Simulation summary

| compound | symmetry | method | remark | bulk modulus [GPa] |
|---|---|---|---|---|
| CsRbK2Cl4 | P2/m | PBEsol | - | 17 |
| Zn4Se3Te | Cm | PET-MAD-S 1.6 (machine-learned potential) | - | 56 |
| Nb$_3$Ta$_2$ | Fmmm | PBEsol | - | 192 |
| Na$_2$CsRbSeS | Imm2 | MACE-MPA-0 (machine-learned potential) | - | 22 |
| Zn$_3$NCl$_2$I | Pm | PBEsol | - | 27 |
| SnNbO$_4$ | P2$_1$3 | CHGNet 0.3.0 (machine-learned potential) | - | 20 |
| CuZn$_2$Mg$_3$Sr$_6$ | Cmmm | HSE06 | - | 22 |
| Ti3TaAl4 | C2/m | PBEsol | - | 132 |
| In$_3$Co$_2$Ta$_3$ | P-62m | PBEsol | - | 169 |
| CoAlB | P4/nmm | PBEsol | - | 201 |
| Sn$_4$Ga$_3$InPd$_4$ | P-43m | PBEsol | - | 97 |
| Nb2PtNi | I4/mmm | PBEsol | - | 231 |
| In$_2$WPO$_8$ | Cmmm | PET-MAD-S 1.6 (machine-learned potential) | - | 221 |
| NbSc$_2$NaO$_6$ | R3 | HSE06 | - | 137 |
| Cu$_2$Sr$_3$O$_5$ | Immm | PBEsol | - | 113 |
| IrLiCs$_2$Br$_6$ | P-3m1 | PBEsol | - | 11 |
| Al$_2$Ga$_2$P$_3$Sb | Cm | PBEsol | - | 75 |
| In$_2$Pd$_2$MgBa | P-3m1 | PET-OMAD-S (machine-learned potential) | - | 52 |
| Ga$_2$FeS$_4$ | P-42m | PBEsol | not the ground state | 54 |
| InAuNb$_3$Hf | P1 | PBEsol | - | 156 |
| Zr2As | I4/mmm | HSE06 | - | 129 |
| Pd$_2$NiTi$_2$ | Cm | EAM (force field) | - | 129 |
| Sn2Si3Ge3 | Pm | HSE06 | - | 70 |
| PbCaSe$_2$ | R-3m | PBEsol | - | 53 |